- fcc cobalt(111), slab thickness = 6.1 Å: WC (remark: doubtful: it includes the strain energy of another functional's geometry) surface energy 2.48 J/m^2 [expt.: Co (Fm-3m): mean surface energy 2.282 J/m² (high temperature, near melting point)]
- MgZnO2(11-20) (#166), slab thickness = 9.1 Å: SevenNet-l3i5+D3(BJ) (machine-learned potential) surface energy 2.12 J/m^2
- InGaPAs(010) (#6), slab thickness = 14.2 Å: PET-OMat-S (machine-learned potential) surface energy 0.52 J/m^2
- niobium metal(111) (#229), slab thickness = 4.8 Å: DFT-PBEsol surface energy 2.66 J/m^2 [expt.: Nb (Im-3m): mean surface energy 2.1 J/m² (high temperature, printed temperature unit doubtful)]
- alpha-bismuth(0001), slab thickness = 11.6 Å: WC (remark: doubtful: it includes the strain energy of another functional's geometry) surface energy 0.29 J/m^2 [expt.: Bi (phase not stated): mean surface energy 0.501 J/m² (509 to 518 K)]
- NbSn2(010) (#70), slab thickness = 5.0 Å: DFT (LDA) (remark: doubtful: it includes the strain energy of another functional's geometry) surface energy 1.29 J/m^2
- GeSiO4 (C2221), (110) surface, 15.2 Å film: PBE+D3 (remark: doubtful: it includes the strain energy of another functional's geometry) surface energy 1.03 J/m^2
- L10 PdPt(101) (#123), slab thickness = 6.8 Å: DFT-PBEsol (remark: doubtful: it includes the strain energy of another functional's geometry) surface energy 1.89 J/m^2
- Pb3SSe2(001) (#71), slab thickness = 6.4 Å: DFT-r2SCAN surface energy 0.58 J/m^2
- HfZr2CN2(110) (#107), slab thickness = 9.2 Å: DFT-PBE surface energy 1.41 J/m^2
- BeGeAs2 (R3m), (11-20) surface, 5.7 Å film: DFT-r2SCAN (remark: doubtful: it includes the strain energy of another functional's geometry) surface energy 0.86 J/m^2
- ScTaPt2 (Amm2), (010) surface, 5.8 Å film: DFT-PBEsol surface energy 1.86 J/m^2
- iron sulfarsenide(100) (#14), slab thickness = 15.6 Å: DFT-PBEsol (remark: doubtful: it includes the strain energy of another functional's geometry) surface energy 1.54 J/m^2
- zinc-blende gallium(III) arsenide(110) (#216), slab thickness = 10.0 Å: MACE-MPA-0+D3(BJ) (machine-learned potential) surface energy 0.83 J/m^2 [expt.: surface energy 0.86 J/m² (zinc-blende, (110) face)]
- GST-225(010) (#8), slab thickness = 9.0 Å: SevenNet-0 (machine-learned potential) surface energy 0.09 J/m^2
- alpha-vanadia(010), slab thickness = 17.5 Å: PW91 (remark: doubtful: it includes the strain energy of another functional's geometry) surface energy 0.58 J/m^2